DFT results

We ran r²SCAN ΔSCF on r²SCAN+rVV10 geometries on a surface Al atom (bonded to 6 Al, and to B of the adsorbate; 0.3 Å above the adsorbate-free surface's top heavy atom) beside the adsorbed product of the step B2H6 → H* + B2H5* (B2H6 dissociates at its B-H bond) on adsorbate-free Al(111) (adsorbed at an areal density of 0.91/nm²) (remark: its lab check passed, but had no case like this; the product may have lower forms) and found that its core-level Al 2p3/2 binding energy (from the Fermi level, calibrated to one measured line) is 72.54 eV, its core-level Al 2p3/2 binding-energy shift (relative to the substrate's own line) is -0.12 eV, its initial-state part of the Al 2p3/2 shift (relative to the substrate's own line) is -0.17 eV and its final-state (screening) part of the Al 2p3/2 shift (relative to the substrate's own line) is 0.05 eV.